HSE06 + SOC predicts that n-type carriers in orthorhombic lanthanum dititanate (Cmc2_1) has a highest power factor over relaxation time (with a coefficient of at least 100 microvolt per K, 300 K) of 5.2 ×10¹⁰ W/(m K² s). HSE06 + SOC gives electrons in delafossite AgRhO2 (R-3m) a highest power factor over relaxation time (300 K) of 19 ×10¹⁰ W/(m K² s), a highest power factor over relaxation time (600 K) of 52 ×10¹⁰ W/(m K² s) and a highest power factor over relaxation time (900 K) of 91 ×10¹⁰ W/(m K² s). HSE06 + SOC gives holes in In3GaN4 (Cm) a highest power factor over relaxation time (with a coefficient of at least 100 microvolt per K, 300 K) of 11 ×10¹⁰ W/(m K² s). r²SCAN + SOC gives p-type carriers in delafossite silver indium oxide (R-3m) (remark: The undoped crystal's own electrons and holes change the coefficient by 10 μV/K or more up to 10¹⁸ per cm³ at 600 K and up to 10¹⁹ at 900 K, and the second set's often at heavier doping and lower temperature too. Those values, of which some even have their sign reversed, hang on the gap, and on giving electrons and holes the same relaxation time. r2SCAN usually makes a gap too narrow. HSE06 gives these bands a gap of 1.61 eV) a highest power factor over relaxation time (300 K) of 46 ×10¹⁰ W/(m K² s), a highest power factor over relaxation time (600 K) of 79 ×10¹⁰ W/(m K² s) and a highest power factor over relaxation time (900 K) of 98 ×10¹⁰ W/(m K² s). r²SCAN + SOC predicts that p-type carriers in VBiBa2O6 (Cmc2_1) (remark: The holes are so heavy that they may hop rather than move in bands, which the calculation assumes) has a highest power factor over relaxation time (300 K) of 7.6 ×10¹⁰ W/(m K² s), a highest power factor over relaxation time (600 K) of 12 ×10¹⁰ W/(m K² s) and a highest power factor over relaxation time (900 K) of 15 ×10¹⁰ W/(m K² s). r²SCAN + SOC predicts that p-type carriers in Sn2Ba (P-3m1) (remark: The undoped crystal's own electrons and holes change the coefficient by 10 μV/K or more up to 10¹⁹ per cm³ at 300 K, up to 10²⁰ at 600 K and up to 10²⁰ at 900 K, and the second set's often at heavier doping and lower temperature too. Those values, of which some even have their sign reversed, hang on the overlap, and on giving electrons and holes the same relaxation time. r2SCAN can close a real gap. HSE06 gives these bands no gap) has a highest power factor over relaxation time (300 K) of 9.5 ×10¹⁰ W/(m K² s), a highest power factor over relaxation time (600 K) of 14 ×10¹⁰ W/(m K² s) and a highest power factor over relaxation time (900 K) of 21 ×10¹⁰ W/(m K² s). r²SCAN + SOC predicts that holes in AlGeP (P3m1) (remark: The undoped crystal's own electrons and holes change the coefficient by 10 μV/K or more up to 10¹⁸ per cm³ at 900 K, and the second set's often at heavier doping and lower temperature too. Those values hang on the gap, and on giving electrons and holes the same relaxation time. r2SCAN usually makes a gap too narrow. HSE06 gives these bands a gap of 1.20 eV) has a highest power factor over relaxation time (300 K) of 5.3 ×10¹⁰ W/(m K² s), a highest power factor over relaxation time (600 K) of 15 ×10¹⁰ W/(m K² s) and a highest power factor over relaxation time (900 K) of 26 ×10¹⁰ W/(m K² s). r²SCAN + SOC gives n-type carriers in SnGa2Se4 (Cccm) a highest power factor over relaxation time (300 K) of 15 ×10¹⁰ W/(m K² s), a highest power factor over relaxation time (600 K) of 33 ×10¹⁰ W/(m K² s) and a highest power factor over relaxation time (900 K) of 46 ×10¹⁰ W/(m K² s). r²SCAN + SOC predicts that p-type carriers in AgBaSb (P6_3/mmc) (remark: The undoped crystal's own electrons and holes change the coefficient by 10 μV/K or more up to 10¹⁸ per cm³ at 300 K, up to 10¹⁹ at 600 K and up to 10¹⁹ at 900 K, and the second set's often at heavier doping and lower temperature too. Those values hang on the gap, and on giving electrons and holes the same relaxation time. r2SCAN usually makes a gap too narrow. HSE06 gives these bands a gap of 0.33 eV) has a highest power factor over relaxation time (300 K) of 2.4 ×10¹⁰ W/(m K² s), a highest power factor over relaxation time (600 K) of 8.3 ×10¹⁰ W/(m K² s) and a highest power factor over relaxation time (900 K) of 16 ×10¹⁰ W/(m K² s). r²SCAN + SOC predicts that electrons in chalcopyrite CuBSe2 (I-42d) has a highest power factor over relaxation time (with a coefficient of at least 100 microvolt per K, 300 K) of 3.7 ×10¹⁰ W/(m K² s) and a highest power factor over relaxation time (with a coefficient of at least 100 microvolt per K, 600 K) of 37 ×10¹⁰ W/(m K² s). r²SCAN + SOC gives n-type carriers in InSrF5 (C2/c) a highest power factor over relaxation time (300 K) of 3.3 ×10¹⁰ W/(m K² s), a highest power factor over relaxation time (600 K) of 9.0 ×10¹⁰ W/(m K² s) and a highest power factor over relaxation time (900 K) of 16 ×10¹⁰ W/(m K² s). r²SCAN + SOC predicts that p-type carriers in ZnC2S2O6F6 (zinc trifluoromethanesulfonate) (R-3) has a highest power factor over relaxation time (300 K) of 19 ×10¹⁰ W/(m K² s), a highest power factor over relaxation time (600 K) of 27 ×10¹⁰ W/(m K² s) and a highest power factor over relaxation time (900 K) of 32 ×10¹⁰ W/(m K² s).